Calculated properties

hexagonal KNbS₂ (space group P-6m2) by HSE03 => calculated energy band gap 1.17 eV
orthorhombic BaCaZnTe₃ (space group Cmcm), shear strain of +2.25% between the [001] and [100] directions by r2SCAN => static k value 13.5
cubic LiRhPdZn (space group F-43m) by WC => V/N 13.0 Å^3/atom
3R-InSe, uniaxial strain ∥ [1-100]: +3%, transverse dimensions constant by r²SCAN+D3(BJ) => mean nearest-neighbour distance 2.656 Å, minimum first-shell coordination distance d_min of In 2.656 Å, longest In–neighbour distance in the first coordination sphere 2.795 Å
orthorhombic Ga₃AlNAs₃ (space group Pmm2) by PBEsol (remark: without LO-TO splitting) => top zone-centre optical mode 434 1/cm
tetragonal Ta₃Se₂ (space group I4/mmm) by LDA => electronic DOS in a window of about ±0.4 eV centered on the Fermi energy 0.549 states/eV per atom
Sc4SbTe4 (space group C2/m), -3% uniaxial strain along [001], other dimensions held by LDA => electronic DOS in a window of about ±0.2 eV centered on the Fermi energy 0.305 states/eV per atom, strain-induced change in total energy 6.972 meV per atom, longitudinal stress in uniaxial tension (+) or compression (−) -3.029 GPa
CdGe2 (space group R-3m) by PBEsol => electronic DOS in a window of about ±0.4 eV centered on the Fermi energy 0.332 states/eV per atom, highest Γ-point phonon frequency of the simulation cell 215.5 1/cm
tetragonal Sc₅Co₄Pt (space group P4/mmm) by r2SCAN => electronic DOS in a window of about ±0.2 eV centered on the Fermi energy 0.378 states/eV per atom, near-EF spin polarization 32.28 %, largest local magnetic moment (spin contribution) 1.202 μ_B
orthorhombic Ti₃Mo (space group Immm) by PET-OMAD-S (machine-learned potential) => lowest ω_opt(Γ) (< 0 if imaginary) 113.7 1/cm
trigonal B₆SbP₅ (space group P31m) by r²SCAN+D3(BJ) => V/N 12.4 Å^3/atom
monoclinic ZrTa₃Si₃GeTe₄ (space group Cm) by HSE06+D3(BJ) => electronic DOS in a window of about ±0.4 eV centered on the Fermi energy 0.316 states/eV per atom, mixing energy relative to ZrTa₃Si₄Te₄ and ZrTa₃Ge₄Te₄ in the I4mm structure 1.304 meV per atom